Calculations on missing O atom near the interface of amorphous HfO2 with amorphous Al2O3 (distance to interface 2 = 1.7 Å, in a-HfO2, nearest neighbors 1 × Al, 2 × Hf) with HSE06 (remark: one site in one model; includes a wider rearrangement of the stack; the carrier is trapped on other atoms nearby; not converged with the cell's size; a lower structure may be missing; this method missed its lab check) yield a thermodynamic transition level ε(+2/+1) relative to the valence band maximum of amorphous HfO2 of 4.18 eV, a (+2/+1) charge transition level below the CBM of amorphous HfO2 of 1.38 eV, a thermodynamic transition level ε(+2/+1) relative to the valence band maximum of amorphous Al2O3 of 3.93 eV and a (+2/+1) charge transition level below the CBM of amorphous Al2O3 of 1.51 eV. With HSE06, we obtain for an O vacancy near the interface of amorphous HfO2 on amorphous SiO2 (1.2 Å into the amorphous HfO2 from interface 1) (remark: one site in one model; a metastable level; a nearby site is lower; a lower state of another sort isn't counted; a lower structure may be missing; this method missed its lab check) a thermodynamic transition level ε(+2/+1) relative to the valence band maximum of amorphous HfO2 of 3.97 eV.